HSE06 on r²SCAN geometries predicts that a Ga atom (bonded to 4 O; 3.55 Å from the defect) at an O vacancy holding one H (charge +1; as H on metal; the missing O was bonded to 2 In and 2 Zn; nearest metals In at 2.0 Å, Zn at 2.2 Å, Zn at 2.2 Å, In at 2.6 Å and Zn at 3.2 Å) in InGaZnO$_{4}$ in the amorphous state (remark: such values missed their lab check; a learned potential made the glass) has a nuclear quadrupole coupling constant C_Q of ⁷¹Ga of 8.4 MHz.

HSE06 on r²SCAN geometries predicts that a Ga atom (bonded to 5 O; to 4 O without the defect; 2.32 Å from the defect) at interstitial H (charge +1; as a hydroxyl; nearest metals Ga at 2.3 Å, Ga at 2.3 Å, Ga at 2.8 Å, Ga at 2.8 Å and Ga at 3.2 Å) in amorphous Ga2O3 (remark: such values missed their lab check; a learned potential made the glass) has a nuclear quadrupole coupling constant C_Q of ⁷¹Ga of -23.0 MHz.